With r²SCAN+rVV10 with independent particles and G0W0's gap, where absorption reaches 1 per μm, we obtain for beta-K2SO4-type thallium selenate (gap: G0W0, wavelength: 589, thickness: 500) a threshold energy hν for an absorption coefficient of 1 per micron of 5.50 eV.
Calculations on In2S3Si in P-1, #2 (gap: G0W0, wavelength: 589, thickness: 500) with r²SCAN with independent particles and G0W0's gap, where absorption reaches 1 per μm (remark: by direct transitions alone, 0.29 eV above the indirect gap) yield a threshold energy hν for an absorption coefficient of 1 per micron of 2.69 eV.
Calculations on orthorhombic zinc monoarsenide (gap: HSE06, wavelength: 589, thickness: 500) with r²SCAN with independent particles and HSE06's gap, where absorption reaches 1 per μm (remark: by direct transitions alone, 0.50 eV above the indirect gap) yield a threshold energy hν for an absorption coefficient of 1 per micron of 1.40 eV.
With r²SCAN with independent particles and HSEsol's gap, where absorption reaches 1 per μm, we obtain for Cd15Hg8Mg8PbSe32 in P-4, #81 (gap: own, wavelength: 589, thickness: 500) (remark: by direct transitions alone, 0.64 eV above the indirect gap) a threshold energy hν for an absorption coefficient of 1 per micron of 1.66 eV.
With r²SCAN with independent particles and HSE06's gap, where absorption reaches 1 per μm, we obtain for Na2ZnNb(PO4)3 in Cc (gap: HSE06, wavelength: 589, thickness: 500) a threshold energy hν for an absorption coefficient of 1 per micron of 4.15 eV.
With r²SCAN with independent particles and B3LYP's gap, where absorption reaches 1 per μm, we obtain for ordered CuAlSe1.5S0.5 in C2, #5 (gap: own, wavelength: 589, thickness: 500) a threshold energy hν for an absorption coefficient of 1 per micron of 2.79 eV.
With r²SCAN with independent particles and HSE06's gap, where absorption reaches 1 per μm, we obtain for BiMg2O6V in Cmcm, #63 (gap: HSE06, wavelength: 589, thickness: 500) a threshold energy hν for an absorption coefficient of 1 per micron of 4.70 eV.
Calculations on Sr3Ga2N4 in Pnna (gap: HSE06, wavelength: 589, thickness: 500) with r²SCAN with independent particles and HSE06's gap, where absorption reaches 1 per μm yield a threshold energy hν for an absorption coefficient of 1 per micron of 2.90 eV.
Calculations on N3TaTh in Pnma, #62 (gap: HSE06, wavelength: 589, thickness: 500) with r²SCAN with independent particles and HSE06's gap, where absorption reaches 1 per μm yield a threshold energy hν for an absorption coefficient of 1 per micron of 1.74 eV.
With r²SCAN+U with independent particles and HSE06's gap, where absorption reaches 1 per μm, we obtain for pyrophanite (manganese titanate) (gap: HSE06, wavelength: 589, thickness: 500) (remark: by direct transitions alone, 0.06 eV above the indirect gap) a threshold energy hν for an absorption coefficient of 1 per micron of 3.64 eV.
With r²SCAN with independent particles and HSE06's gap, where absorption reaches 1 per μm, we obtain for BaCuS3Y in Cmcm, #63 (gap: HSE06, wavelength: 589, thickness: 500) (remark: by direct transitions alone, 0.64 eV above the indirect gap) a threshold energy hν for an absorption coefficient of 1 per micron of 2.75 eV.
Calculations on silver metagermanate in P212121, #19 (gap: HSE06, wavelength: 589, thickness: 500) with r²SCAN with independent particles and HSE06's gap, where absorption reaches 1 per μm yield a threshold energy hν for an absorption coefficient of 1 per micron of 1.34 eV.
With r²SCAN with independent particles and HSE06's gap, where absorption reaches 1 per μm, we obtain for Ca2PN3 in Cmce (gap: HSE06, wavelength: 589, thickness: 500) (remark: by direct transitions alone, 0.23 eV above the indirect gap) a threshold energy hν for an absorption coefficient of 1 per micron of 4.13 eV.
Calculations on AgGaHg2Te4 in I-42m, #121 (gap: HSE06, wavelength: 589, thickness: 500) with r²SCAN+rVV10 with independent particles and HSE06's gap, where absorption reaches 1 per μm yield a threshold energy hν for an absorption coefficient of 1 per micron of 0.67 eV.
With r²SCAN with independent particles and HSE06's gap, where absorption reaches 1 per μm, we obtain for ordered CuIn0.125Ga0.875O2 in P1, #1 (gap: HSE06, wavelength: 589, thickness: 500) a threshold energy hν for an absorption coefficient of 1 per micron of 1.08 eV.
Calculations on ordered In0.75Ga0.25P in P-43m, #215 (gap: HSE06, wavelength: 589, thickness: 500) with r²SCAN with independent particles and HSE06's gap, where absorption reaches 1 per μm yield a threshold energy hν for an absorption coefficient of 1 per micron of 1.62 eV.
Calculations on magnesium aluminate spinel (gap: HSE06, wavelength: 589, thickness: 500) with r²SCAN with independent particles and HSE06's gap, where absorption reaches 1 per μm yield a threshold energy hν for an absorption coefficient of 1 per micron of 7.22 eV.
With r²SCAN with independent particles and HSE06's gap, where absorption reaches 1 per μm, we obtain for CsCuSe4Sm2 in Cmcm, #63 (gap: HSE06, wavelength: 589, thickness: 500) (remark: by direct transitions alone, 1.23 eV above the indirect gap) a threshold energy hν for an absorption coefficient of 1 per micron of 2.91 eV.
Calculations on Nb2O8Sr3 in R-3m, #166 (gap: G0W0, wavelength: 589, thickness: 500) with r²SCAN with independent particles and G0W0's gap, where absorption reaches 1 per μm (remark: 0.34 eV above the gap) yield a threshold energy hν for an absorption coefficient of 1 per micron of 6.81 eV.
Calculations on orthorhombic silver indium sulfide (gap: HSE06, wavelength: 589, thickness: 500) with r²SCAN with independent particles and HSE06's gap, where absorption reaches 1 per μm yield a threshold energy hν for an absorption coefficient of 1 per micron of 1.68 eV.
With r²SCAN with independent particles and HSE06's gap, where absorption reaches 1 per μm, we obtain for GeHf3O8 in I-42m, #121 (gap: HSE06, wavelength: 589, thickness: 500) (remark: by direct transitions alone, 0.21 eV above the indirect gap) a threshold energy hν for an absorption coefficient of 1 per micron of 6.59 eV.
Calculations on N4Sr4Zr in P-1, #2 (gap: G0W0, wavelength: 589, thickness: 500) with r²SCAN with independent particles and G0W0's gap, where absorption reaches 1 per μm (remark: by direct transitions alone, 0.72 eV above the indirect gap) yield a threshold energy hν for an absorption coefficient of 1 per micron of 2.56 eV.
Calculations on Ag3AsSe4 in Pmn21 (gap: HSE06, wavelength: 589, thickness: 500) with r²SCAN with independent particles and HSE06's gap, where absorption reaches 1 per μm (remark: by direct transitions alone, 0.12 eV above the indirect gap) yield a threshold energy hν for an absorption coefficient of 1 per micron of 1.05 eV.
With r²SCAN+rVV10 with independent particles and HSE06's gap, where absorption reaches 1 per μm, we obtain for barite-type barium selenate (gap: HSE06, wavelength: 589, thickness: 500) (remark: 0.56 eV above the gap) a threshold energy hν for an absorption coefficient of 1 per micron of 6.76 eV.